crystal, case, functional, remark, result
gaseous MoCl5(py), name: pentachloro(pyridine)molybdenum, G0W0@ωB97X-D3(BJ)//ωB97X-D3(BJ), not checked against measurements, "IE of occupied level 31, numbered from the top with degenerate levels merged 25.0 eV; IE of occupied level 32, numbered from the top with degenerate levels merged 26.3 eV; IE of occupied level 33, numbered from the top with degenerate levels merged 30.3 eV"
gaseous Nb(NtBu)(NEt2)2, name: (tert-butylimido)bis(diethylamido)niobium, G0W0@ωB97X-D3(BJ)//ωB97X-D3(BJ), not checked against measurements, "IE of occupied level 31, numbered from the top with degenerate levels merged 27.1 eV; IE of occupied level 32, numbered from the top with degenerate levels merged 38.7 eV"
gaseous CoF(iPr-amd), "name: (N,N'-diisopropylacetamidinato)fluorocobalt", G0W0@ωB97X-D3(BJ)//ωB97X-D3(BJ), not checked against measurements, "IE of occupied level 31, numbered from the top with degenerate levels merged 14.3 eV; IE of occupied level 32, numbered from the top with degenerate levels merged 14.4 eV; IE of occupied level 33, numbered from the top with degenerate levels merged 14.4 eV; IE of occupied level 34, numbered from the top with degenerate levels merged 14.5 eV; IE of occupied level 35, numbered from the top with degenerate levels merged 15.0 eV; IE of occupied level 36, numbered from the top with degenerate levels merged 15.0 eV"